* orthorhombic TiSi (Cmmm): SevenNet-l3i5 (machine-learned potential) formation energy -0.56 eV per atom; vs measured: TiSi (orthorhombic, Pnma): formation enthalpy = -39.2 kcal/mol
* Ge2SnSi3N8 (Cm): PBE density 5.527 g/cm³, mean distance to the nearest neighbour 1.891 Å, lattice constant a 9.996 Å, lattice constant b 5.779 Å, lattice constant c 5.835 Å, β of the conventional cell 124.9 °
* tetragonal ordered PbTe₀.₂₅S₀.₂₅Se₀.₅ (P4mm): PBEsol lattice constant a 4.342 Å, lattice constant c 12.42 Å, density 8.127 g/cm³, mean distance to the nearest neighbour 2.943 Å, shortest distance between two atoms 2.822 Å
* trigonal ordered Sn₀.₇₅Si₁.₂₅GeC (P3m1), neutral vacant carbon site (site 1 of 4), 48-atom cell, from the pure elements: optB88-vdW (remark: doubtful: it includes the strain energy of another functional's geometry) formation energy -0.09 eV